compound  space group  case  theory  valence band maximum below the vacuum level [eV]
TaAsO5  -  (100) film, about 10 Å thick (on the ordered crystal's own axes), with Se for the outermost O  DFT (LDA)  5.65
PPdSc  No. 62  (010)-oriented surface, film 7.6 angstroms in thickness  r2SCAN+SOC  4.19